With DFT-PBEsol, we obtain for ordered Ta0.5Nb0.5N (P-3m1, #164) a N(E) within ~0.4 eV of E_F of 0.188 states/eV per atom. With DFT-PBEsol, we obtain for the (11-20) surface of titanium monosulphide (TiS) (P-6m2, #187) (film thickness 9.7 Å) a mean nearest-neighbour (NN) spacing of 2.417 angstrom, a slab thickness between the outermost nuclei of 8.398 angstrom and a minimum distance between any two atoms of 2.385 angstrom.